Simulation summary

| compound | space group | case | theory | lowest optical-branch frequency at the BZ center (negative for an imaginary mode) [1/cm] |
|---|---|---|---|---|
| PdAu5 | Cmmm | - | SevenNet-l3i5 (machine-learned potential) | 63.77 |
| BaMn2Sn2 | I4/mmm | - | HSE | 36.62 |
| Y2FeZnC | P4/mmm | +3.6% uniaxial strain along [110] | HSE | 49.88 |
| ScPdP | P-62m | - | PET-OMat-S (machine-learned potential) | 81.69 |
| VZn2Al | P4/mmm | on the lattice of NbZn2Al | PET-OMAD-S (machine-learned potential) | 144.3 |
| Zn2TeSe | Cm | +0.8% biaxial strain in the (001) plane | r²SCAN | 39.45 |
| LaTaO4 | I41/amd | on the lattice of LaVO4 | PET-OMat-S (machine-learned potential) | -51.75 |
| Sr2Ga3Ge | Pmm2 | - | PET-OMat-S (machine-learned potential) | 39.04 |